First-principles data

transition-state theory on HSE06-D3(BJ)//r²SCAN+rVV10 predicts that the reaction O-[C4H12NSi]* + MoOF4 → O-MoOF3* + [C4H12NSi]F at a full inhibitor layer of bis(dimethylamino)dimethylsilane (bound by SiMe2(NMe2)2 + H* → SiC4H12N* + C2H7N; 1.8 per nm²) on a-Al2O3 with a surface OH coverage of 7.2 per nm² (1.11 nm² supercell, gas pressure 10 Pa) (remark: not checked against measurements; from a constrained structure, not a true saddle; one patch of a glass that a learned potential made; other bonds change too; the slab has a lower form; with estimated vibrations) has a log10 of the net rate per site in s⁻¹ at 250 °C, for this reaction in the absence of competing ones of -5.6, a log10 of the net rate per site in s⁻¹ at 400 °C, for this reaction in the absence of competing ones of -4.4 and a log10 of the net rate per site in s⁻¹ at 550 °C, for this reaction in the absence of competing ones of -3.6.
DFT (PBEsol) predicts that the band of the bend of GeH bonded to three Ge (2 modes per cell) at the reacting site after the step Ge-H* + HfCl4 → Ge-HfCl3* + HCl on (2×1)-reconstructed Ge(100) surface with each dimer atom capped by a single H (lateral cell size 1.3 nm²) (remark: the product may have lower forms) has a harmonic vibrational frequency (intensity-weighted average) of 531 cm-1.